Formula; Space group; Theory; Result
alpha-lithium amidoborane (LiBNH5); -; r²SCAN+rVV10; "bulk-to-shear modulus ratio 1.83; longitudinal sound velocity 5.87 km/s; sound velocity v_T (shear mode) 3.30 km/s; Debye sound velocity v_D 3.67 km/s; Debye temperature T_D 564 K; theoretical minimum κ_L 1.8 W/m·K"
intermetallic TiPd2Pt9; #123; r2SCAN meta-GGA; "V_zz(Ti) -1.01 ×10²¹ V/m²; quadrupole asymmetry parameter for titanium 0.00; magnitude of e²qQ/h at the Ti site 6.00 MHz; frequency of the uppermost Ti NQR line 1.29 MHz; V_zz(Pd) -1.84 ×10²¹ V/m²; quadrupole asymmetry parameter for palladium 0.00"
vlodavetsite (Ca2Al(SO4)2ClF2·4H2O); -; r2SCAN meta-GGA; "electron mass m* in the basal (ab) plane 0.53 m_0; electron effective mass along c 0.51 m_0"
Y2Pd8As; P4/mmm; r2SCAN meta-GGA; "average Bader volume per Y atom 13.2 Å3; average Bader volume per Pd atom 18.2 Å3; average Bader volume per As atom 14.5 Å3"